Computed values

When an O atom (bonded to 1 Ga and 2 Zn at 1.82 to 1.91 Å) in InGaZnO4 (amorphous, low density, 4.75 g/cm³) (defect-free, quenched sample 8) is calculated with r2SCAN with semicore states (remark: such values missed their lab check; a learned potential made the glass), the C_Q (e²qQ/h) of ¹⁷O is 4.63 MHz.